{"compound": "SiO2", "space_group": "P41212", "system": "(001) surface, α-cristobalite structure, 20.7 Å slab, cut between atomic planes 0.79 Å apart, with O outermost on both sides, reconstructed in a cell of 4.97 × 9.94 Å", "method": "r2SCAN", "remark": "may depend on the slab's thickness; the slab may have begun to change phase, so it may depend on the thickness; on a k-mesh that may miss the band edges", "theoretical slab band gap including surface states [eV]": 6.29}